Computed values

With r2SCAN+rVV10, we obtain for Zn$_{2}$SnS$_{2}$Cl$_{4}$ in P-4m2 a K$_{0}$ of 23 GPa.